- amorphous Si<sub>0.56</sub>Al<sub>0.32</sub>Zr<sub>0.12</sub>O<sub>1.84</sub>: r²SCAN+rVV10 (remark: a learned potential made the glass) mass density 2.78 g cm⁻³
- amorphous Co<sub>0.42</sub>Fe<sub>0.27</sub>Ta<sub>0.18</sub>Ni<sub>0.13</sub>: r2SCAN meta-GGA (remark: a learned potential made the glass) mass density 10.7 g cm⁻³